Calculated properties

the reaction Al(CH3CH(CH2)CH3)(hfac)* → Al(CH3CH(CH2)CH3)* + hfac* on Al/Cu-terminated θ-CuAl2(101), hfac: hexafluoroacetylacetonate / harmonic transition-state theory on optB88-vdW//rev-vdW-DF2 (remark: the same calculation in rev-vdW-DF2 missed its lab check on barriers; the surface itself rearranges; the saddle has no imaginary mode on a rigid slab) / 300 °C reverse rate constant per site at unit coverages, log10(k/s⁻¹) 10.2
wurtzite aluminium nitride in P6_3mc, No. 186, complex formed by a substitutional scandium impurity at the aluminum site and a nitrogen vacancy, charge 0, spin 1/2, about Cs symmetry, nucleus: N with 4 Al at 1.87 to 1.89 Å, 3.62 Å from the atom with the most spin, mean of 2 alike / r²SCAN on HSE06 geometries / ¹⁴N nuclear quadrupole coupling constant -0.14 MHz / local spin population from Voronoi analysis 0.055 electrons
the gas-phase dissociative ionization e⁻ + PH2(hmds) → PH(hmds)⁺ + H + 2 e⁻, hmds: bis(trimethylsilyl)amido / B2GP-PLYP-D3(BJ)//ωB97X-D3(BJ) (remark: not checked against measurements) / thermochemical threshold at 0 K 9.47 eV
hydrolysis of the Mo–O bond in the MoO3 cluster model MoO2(OH)-OMoO2OH by H2O in aqueous solution, neat H₂O, hydrolytic route, 4 added explicit H₂O / ωB97M-V/C-PCM//B3LYP-D4 (remark: this method missed its lab check; includes the metal's uptake of water; the metal may hold too few waters; forms with a further bridge, which can be much lower, were left out) / Gibbs free energy of the reactant complex relative to the separated reactants at 25 °C -21.3 kJ/mol / ΔG(separated reactants → TS) at 25 °C for Mo–O rupture 13.1 kJ/mol / relative free energy of the product complex (PC) at 25 °C, with the sum of the isolated reactants set to zero 11.4 kJ/mol
amorphous phase of InGaZnO4 (3 K/ps quench), O atom (neighbours Zn at 1.90 Å (which has 4 O), Zn at 1.91 Å (4 O), In at 2.09 Å (4 O); 2.4 Å from the defect) at an O vacancy with one H 4.1 Å away (charge 0; as H on metal; the missing O was bonded to 1 In, 1 Ga and 1 Zn; the metals nearest to the vacant site are In at 2.2 Å, Zn at 2.3 Å, In at 2.5 Å, Zn at 2.5 Å and Zn at 3.2 Å) / LAK on r²SCAN geometries (remark: not checked against measurements; a learned potential made the glass; the structure isn't a minimum in HSE06; it may ionize in a larger cell; this form is never the stable one in HSE06) / ¹⁷O isotropic hyperfine coupling constant -51.2 MHz / smallest-magnitude principal value of the ¹⁷O hyperfine tensor -44.4 MHz / intermediate-magnitude principal value of the ¹⁷O hyperfine tensor -44.9 MHz / principal value of A(¹⁷O) with the largest magnitude -64.2 MHz
adlayer of iPr-dad on Al-terminated NiAl(100), 1.49 nm² cell, iPr-dad: 1,4-diisopropyl-1,4-diazabutadiene / optB88-vdW//rev-vdW-DF2 (remark: not checked against measurements; a forced packing, past saturation) / coverage-averaged adsorption energy at 2.7/nm², per adsorbate, negative when stable -2.72 eV
reaction of adsorbed MoO2Br2 with adsorbed B to give adsorbed MoO2Br and adsorbed BBr on Mo(321) pre-covered with 16.2 B atoms per nm², surface cell area 1.11 nm² / rev-vdW-DF2 (remark: this method missed its lab check on clean surfaces' barriers; it may split as it lands; the search may have missed a lower arrangement of the layer) / E_act vs. separately adsorbed reactants 1.07 eV
P-4m2 phase of InAlP2 with tin substituted for 6.25% of its aluminum atoms (6.8×10²⁰ dopants per cm³), ordered alloy, periodically repeated neutral dopants, lattice constants fixed at the undoped r2SCAN values, no SOC / r²SCAN (remark: not checked against measurements; its carriers are neither clearly free nor bound) / total moment μ_tot per dopant 0.95 μB / Sn magnetic moment 0.15 μB / magnetic moment on the neighbours of Sn 0.32 μB
hexagonal lanthanum(III) oxide, palladium interstitial migration, path: the lowest for long-range travel within one plane, charge +2 / r²SCAN (remark: a rival form or path lies close; not checked against measurements) / lowest eigenvalue of the saddle-point elastic dipole tensor relative to the orientation-averaged ground state (positive for lattice expansion) -1.5 eV / intermediate principal value of the saddle-point elastic dipole tensor relative to the orientation-averaged ground state (positive = expansive) 0.3 eV / largest principal value of the saddle-point elastic dipole tensor relative to the orientationally averaged ground-state dipole tensor (positive for lattice expansion) 12.0 eV
amorphous ZrB2 with one added Ga atom, initial guess: largest voids, structure relaxed, mean across sites / r²SCAN (remark: this method missed its lab check; a learned potential made the glass; single hops understate the barrier to diffusion) / single-hop diffusion barrier, easiest hop 1.68 eV / insertion energy at the transition state of the easiest hop, with respect to bulk Ga 2.38 eV
reaction Ta(NH3)Cp(CO)* → Ta(NH3)(Cp)* + CO* on N-terminated ε-TaN(10-11) / RPBE//rev-vdW-DF2 (remark: this method puts whole depositions too far uphill) / reaction energy with each species adsorbed separately 0.78 eV
gaseous Pt(NH2NH)(CH3)2Cp / ωB97X-D3(BJ) / magnitude of the dipole moment 2.71 D
silicon (111) with a full monolayer of OH, one on each top-layer atom, etch step (*Si)3Si(OH) + HF(g) + HF(g) → (*Si)3SiF + HF(g) + H2O(g) (HF replacing OH, with a second HF as the proton's relay), 1.15 nm² surface cell / r²SCAN+rVV10 / change in zero-point energy from the adsorbed reactant to the transition state 0.02 eV / ZPE correction to the transition-state energy relative to the separated reactants 0.17 eV / ΔZPE for co-adsorption of both molecules prior to reaction 0.15 eV / ZPVE term in ΔEr (sep. reactants → sep. products) 0.01 eV
ordered Hf0.5Zr0.5O2 in Pc, No. 7, complex formed by a substitutional gallium impurity at the hafnium site and a substitutional tungsten impurity at the hafnium site, polar orthorhombic phase, Hf and Zr in alternate (001) planes, charge -2, spin 3/2, about C1 symmetry, nucleus: Zr with 7 O at 2.04 to 2.25 Å, 3.43 Å from the atom with the most spin / PBEsol on HSE06 geometries / local spin population from Voronoi analysis 0.016 electrons
hexagonal gallium(III) nitride, complex formed by a substitutional arsenic impurity at the nitrogen site and a substitutional iron impurity at the gallium site, net charge +2, electron spin 5/2, roughly Cs local symmetry / PBEsol on HSE06 geometries (remark: a state with opposed spins is lower; not HSE06's ground state; not a gapped ground state in this method) / spin population summed over all As atoms 0.17 electrons / spin population summed over all Fe atoms 3.15 electrons / spin population summed over all Ga atoms 0.23 electrons / spin population summed over all N atoms 1.45 electrons
amorphous In-Zn oxide (In:Zn = 1:2), Zn atom (bonded to 4 O; 2.85 Å from the defect) at an O vacancy holding one H (charge +1; as H on metal; the missing O was bonded to 1 In and 3 Zn; nearest metals Zn at 1.7 Å, In at 1.9 Å, Zn at 2.2 Å, Zn at 2.7 Å and In at 3.3 Å) / LAK on r²SCAN geometries (remark: such values missed their lab check; a learned potential made the glass) / nuclear quadrupole coupling constant C_Q of ⁶⁷Zn -11.6 MHz
gas-phase dissociative ionization e⁻ + FeCpMe(CO)2 → FeMe(CO)2 + Cp⁺ + 2 e⁻ / PBE0-D3(BJ)//ωB97X-D3(BJ) (remark: not checked against measurements; the double hybrid and the other functionals disagree; a ground state's spin is unsure) / thermochemical threshold at 0 K 11.58 eV
nickel in Fm-3m, No. 225, freestanding 1.8 nm thick membrane with (111) surface orientation, made, number of atomic layers N = 9 / GGA-PBEsol (remark: this method missed its lab check on elements' work functions) / work function Φ 5.21 eV
indium gallium oxide (amorphous, 3 In per 1 Ga), Ga atom (bonded to 5 O; 3.92 Å from the defect) at an O vacancy (charge +2; the missing O was bonded to 2 In and 1 Ga; nearest metals In at 2.3 Å, Ga at 2.3 Å, In at 2.4 Å, Ga at 3.2 Å and In at 3.4 Å) / r²SCAN (remark: such values missed their lab check; a learned potential made the glass; includes a lasting rearrangement of the glass; the sign means little, as η is near 1) / C_Q(⁷¹Ga) 10.2 MHz / electric field gradient asymmetry parameter 0.90
gaseous Sn(OH)(OiPr), name: hydroxo(isopropoxo)tin / binary-encounter-Bethe (BEB) theory on G0W0 levels//ωB97X-D3(BJ) (remark: this method missed its lab check) / peak electron-impact TICS 16.6 Å²
hydroxylated (-111)-oriented monoclinic HfO2 surface with 2.3 × 10¹⁴ terminal and 2.3 × 10¹⁴ bridging OH per cm², band of the O-H stretch of hydrogen-bonded OH bonded to two Hf (the higher in wavenumber of 2 such; one mode per cell) at the reacting site after the step O-H* + Si2Cl6 → O-Si(SiCl3)Cl2* + HCl (SiCl3 = trichlorosilyl), cell area 1.3 nm² / GGA-PBEsol (remark: such values missed their lab check in r2SCAN+rVV10; the product may have lower forms) / harmonic frequency 3179 cm-1
alpha-quartz silicon dioxide in P3_221, No. 154, complex formed by a substitutional nitrogen impurity at the oxygen site and a lithium interstitial, total magnetization (μB): 1 for q = +1, 0 for q = 0 / DD-r²SCAN (remark: such values missed their lab check) / reorganization energy in charge state +1, from the optimized geometry of charge state 0 1.43 eV / Huang–Rhys factor S for relaxation in charge state +1 from the geometry of charge state 0 26 / effective phonon frequency ħΩ for charge state +1 in the +1/0 configuration coordinate diagram 48 meV / reorganization energy in charge state 0, from the optimized geometry of charge state +1 1.48 eV / Huang–Rhys factor S for relaxation in charge state 0 from the geometry of charge state +1 24 / effective phonon frequency ħΩ for charge state 0 in the +1/0 configuration coordinate diagram 53 meV
gaseous Rh(CH2CHCH2)2(CH3S) / ωB97X-D3(BJ) / magnitude of the dipole moment 3.94 D
O2 adsorbed on hydroxylated monoclinic ZrO2(001), with 7.5 bridging OH per nm², coverage 0.93 per nm², intact / rev-vdW-DF2//r²SCAN+rVV10 (remark: not checked against measurements) / Ead (negative values indicate attraction to the surface) -0.14 eV
Ge–Ge oxidation by H2SO5(aq) in the GeH(OH)2-GeH3 cluster model of Ge, 3 additional explicit waters, 1 M preassociated etchant, alternative (not the lowest) path, multistep oxidation / PBE0-D3(BJ)/SMD//B3LYP-D4 (remark: this method missed its lab check; ωB97M-V's barriers for Ge and SiGe are far above those from measured etch rates) / effective activation Gibbs energy at 25 °C (maximum rise above the lowest preceding minimum, reactants included) 78.8 kJ/mol
C-type yttrium(III) oxide, complex formed by a substitutional calcium impurity at the yttrium site and a substitutional zirconium impurity at the yttrium site, 0 charge state, at the Y site coordinated by 6 O (2.28 Å) and the one coordinated by 6 O (2.25–2.33 Å) / r²SCAN (remark: such values missed their lab check) / initial-state ΔBE(O 1s) vs. defect-free crystal (single atom at r = 3.2 Å from defect center) 0.35 eV / initial-state ΔBE(O 1s) vs. defect-free crystal (single atom at r = 3.8 Å from defect center) 0.33 eV / initial-state O 1s core-level binding-energy shift relative to the perfect crystal, averaged over 2 atoms 3.9 Å from the defect center -0.34 eV
B atom occupying an Ta site in amorphous Cu50Ta50, site-averaged / RPBE on r²SCAN geometries (remark: the same calculation in r2SCAN missed its lab check; a learned potential made the glass; other atoms move most in some hops; some hops don't start from their lowest state; some hops differ from the host atom's; only 1 site gave a value; sites were chosen for an easy hop of the host's atom) / ΔEa vs Ta self-diffusion, vacancy hop (barrier difference − binding) 0.40 eV
a-In–Ga–Zn–O with cation ratio In:Ga:Zn = 3:2:1, O atom (bonded to 1 In and 2 Ga; 2.74 Å from the defect) at interstitial H (charge -1; as a hydroxyl; nearest metals In at 2.6 Å, In at 2.6 Å, Ga at 2.7 Å, In at 2.7 Å and Ga at 3.0 Å) / r²SCAN (remark: such values missed their lab check; a learned potential made the glass; it may ionize in a larger cell; metals trap two of the electrons, and in HSE06 such forms are almost never as stable as charge +1) / NQCC C_Q for ¹⁷O 6.38 MHz / electric field gradient asymmetry parameter 0.43
borophosphosilicate glass (BPSG) with 3 B and 2 P atoms per 14 Si atoms (Si28B6P4O75 cell), reaction P=O + HCl → P(Cl)-OH of one molecule with one P=O bond, for one 1.45 Å bond taken as typical, with the attacked P fourfold coordinated by O at 1.45, 1.57, 1.57 and 1.58 Å and the doubly bonded O 1-fold coordinated by P / rev-vdW-DF2 on r²SCAN+rVV10 geometries (remark: barely checked against measurements; the glass is a bond-switching model; probably about 0.2 eV too low, to judge by coupled cluster on molecules) / reaction barrier measured from the free molecule and the empty glass 0.94 eV / energy barrier relative to the most stable pre-reaction complex at the bond 1.43 eV
bare GaSb(110), etch step (*Sb)2(*SbBr)GaBr → the surface without it + GaBr(g) (GaBr leaving; once the site has reacted with 1 Br2), 1.58 nm² cell / r²SCAN+rVV10 (remark: not checked against measurements; it's only for a move to another site) / ΔE to the adsorbed final state, prior to desorption 0.95 eV
sapphire (aluminium oxide), complex formed by a substitutional carbon impurity at the oxygen site and a substitutional hafnium impurity at the aluminum site, charge 0, spin 1/2, about C1 symmetry, nucleus: O with 4 Al at 1.87 to 1.94 Å, 2.83 Å from the atom with the most spin / r²SCAN on HSE06 geometries (remark: the sign means little, as η is near 1) / electric quadrupole interaction constant eQV_zz/h of O-17 2.05 MHz
trivalent Ge center back-bonded to two Ge atoms and one O atom near the Ge(001)/GeO2 interface, 0.9 Å into the Ge from interface 1, total charge -1, reaction: Ge-H → bare Ge + H in a nearby bond / HSE (remark: one path at one site in one model; more than one step, with one saddle converged; a carrier stays in the bands, so the reacting atoms have another charge; not checked against measurements) / barrier for the forward reaction 2.00 eV / reverse activation energy 0.66 eV